Computed values

[HSE12s] SrMgZrPt2 [No. 119]: density of states within about 0.2 eV of the Fermi level = 0.622 states/eV per atom
[optB86b-vdW] L12 Pt3Pd, lattice parameters set to Pt3Ag values (remark: without LO-TO splitting): top optical phonon = 191 cm-1
[PBEsol] Sc2ZnAl [No. 123]: elastic constant C13 = 71.15 GPa, elastic constant C33 = 108.2 GPa, elastic constant C44 = 86.93 GPa, Poisson's ratio (Hill average) = 0.255, longitudinal speed of sound in a polycrystal = 5.994 km/s, transverse speed of sound in a polycrystal = 3.438 km/s
[r2SCAN] Ru2CoAl4 [No. 166], -2% uniaxial strain parallel to [11-20]: lowest optical phonon at the zone centre (negative if imaginary) = 110.3 cm⁻¹
[rev-vdW-DF2] Fe2Ta2Te5Se [No. 6]: density of states within about 0.4 eV of the Fermi level = 0.655 states/eV per atom, spin polarisation near the Fermi level = -11.52 %, largest spin moment on one atom = 2.138 μB
[r2SCAN] LaAlS2 [P21/m]: volume = 21.7 Å³/atom
[LDA] YAgSeS [P3m1]: volume = 23.0 Å³/atom
[HSE06] Zn4OS3 [No. 215] (remark: doubtful: it includes the strain energy of another functional's geometry): energy of formation = -1.02 eV/atom
[GAM] CrSn4 [No. 229], lattice parameters set to CrAl4 values: density of states within about 0.2 eV of the Fermi level = 0.449 states/eV per atom, spin polarisation near the Fermi level = 23.47 %, largest spin moment on one atom = 1.587 μB
[PET-OMat-S (machine-learned potential)] In2TlAl2Sb5 [No. 44], P = 6 GPa: volume = 30.5 Å³/atom
[LDA] ZrCo4Cu [No. 216] (remark: doubtful: it includes the strain energy of another functional's geometry): energy of formation = -0.19 eV/atom
[r2SCAN0] Zn3Hg3Se5Te [No. 156]: calculated band gap = 0.59 eV